First-principles data

MgAu2TiGe2 in R3m, (11-20) surface, 4.3 Å film by RPBE (remark: doubtful: it includes the strain energy of another functional's geometry) => surface formation energy 0.79 J m⁻²
bismuth indium bromide (BiInBr6), neutral Bi vacancy defect in a sheet, under +2.4% of biaxial strain in its plane, 32-atom cell, from the pure elements by DFT-PBEsol => ΔE_f 5.53 eV
tantalum silicide (TaSi2), (0001)-cut slab, about 9 Å thick by DFT-PBEsol => work function 4.25 eV
gallium aluminum arsenide (Ga5AlAs6) in P3m1, No. 156, Hg replacing Ga (site 5 of 5), 1 in 15 by r2SCAN+rVV10 (remark: doubtful: it includes the strain energy of another functional's geometry) => substitution energy 1.77 eV
MgSiO3 in C2/m, (100) surface, 20.8 Å film by DFT-PBE => IP 6.54 eV
GeN2Zn(010) in P21/c, No. 14, 9.6 Å film by HSE06@PBE => electron affinity (EA) 3.92 eV
O4SiTi(010) in Cmmm, No. 65, 9.4 Å film by DFT (LDA) => electron affinity (EA) 7.07 eV
hafnium zirconium selenide (HfZr2Se6) in C2/m, No. 12, nanosheet, 1 layer by PBE+D3(BJ) => theoretical lowest direct band-gap energy E_dir 0.527 eV
CoGe2NiSi2(11-20) in R3m, No. 160, 5.8 Å film by DFT-r2SCAN => work function 4.85 eV
BrPSbTl in R3m, No. 160 by PET-OMat-S (machine-learned potential) => B_0 25 GPa
AlBN2 in Amm2 by GW (G0W0@PBE) => theoretical energy gap 4.57 eV
calcium fluoride (CaF2) in Pmc21, No. 26, (010) facet, 16.7 Å film by DFT-r2SCAN => mean nearest-neighbor separation 2.252 Å, slab thickness between the outermost nuclei 15.27 Å, shortest interatomic distance 2.120 Å
Y3AlIn2N6 in P3m1 by DFT-PBEsol => ρ 5.349 g/cc, mean nearest-neighbor separation 2.121 Å, a 3.608 Å, c lattice constant 16.72 Å, average distance between Al and its 4 nearest neighbours 2.053 Å, average distance between In and its 4 nearest neighbours 2.177 Å
gallium phosphide (GaP) in R-3m, No. 166, (0001) facet, 6.4 Å film by rSCAN => theoretical lowest direct band-gap energy E_dir 2.305 eV; vs measured: bulk GaP (phase not stated): smallest direct gap 2.77 eV (4 K)
titanium silicide (TiSi) in Cmmm, No. 65 by DFT (LDA) => average DOS within approximately ±0.2 eV of the Fermi level 0.569 states/eV per atom
ordered Cs0.5Rb0.5Cl0.5I0.5(11-20) in R3m, No. 160, 7.7 Å film by LAK => electron affinity (EA) 1.51 eV
C2SiW(11-20) in P63mc, No. 186, 4.7 Å film by DFT-PBEsol (remark: doubtful: it includes the strain energy of another functional's geometry) => surface formation energy 2.29 J m⁻²
barium titanium oxide (BaTiO3) in Cmm2, No. 35, neutral Ba vacancy defect, under +2.4% of biaxial strain in the (110) plane, 30-atom cell, from the pure elements by PET-OMat-S (machine-learned potential) => ΔE_f 8.13 eV
CaHfO2Te in I4mm, (100) surface, 7.6 Å film by DFT-r2SCAN (remark: doubtful: it includes the strain energy of another functional's geometry) => surface formation energy 0.67 J m⁻²
ordered Al0.75In0.25 in Pm-3m, No. 221 by MACE-MPA-0 (machine-learned potential) => enthalpy of mixing ΔH_mix with respect to pure Fm-3m aluminum and Fm-3m indium 145.5 meV atom⁻¹
CSi3 in C2/m, No. 12 by DFT (LDA) => average DOS within approximately ±0.4 eV of the Fermi level 0.161 states/eV per atom
BiIn3O6 in R3, neutral In vacancy (site 3 of 3), 30-atom cell, from the pure elements by DFT-PBE (remark: doubtful: it includes the strain energy of another functional's geometry) => ΔE_f 4.85 eV
L10 GaMn in P4/mmm, No. 123 by DFT-PBE => average DOS within approximately ±0.2 eV of the Fermi level 0.476 states/eV per atom, average v_F 5.171 10⁵ m/s, spin polarization near the Fermi level -27.69 %, max. atomic spin moment m_s 2.533 Bohr magnetons
ordered Sc0.6Al0.2Ga0.2N in Cmcm, No. 63 by PET-OMAD-S (machine-learned potential) => G_H 155.6 GPa, VRH Young's modulus 375.6 GPa, max. Γ phonon freq. (computed cell) 728.6 cm⁻¹, mixing energy relative to Sc3Ga2N5 and Sc3Al2N5 in the I4/mmm structure 0.556 meV atom⁻¹, Poisson's ratio (Hill) 0.207, longitudinal sound speed in the polycrystalline material 9.335 km/s